DFT results

MgScPd4Sn2(11-20) surface (R-3m, rhombohedral), 9.1 Å film by r2SCAN meta-GGA => mean nearest-neighbour distance 2.719 angstrom, height difference between the highest and lowest nuclei in the film 7.122 angstrom, separation of the closest pair of atoms 2.663 angstrom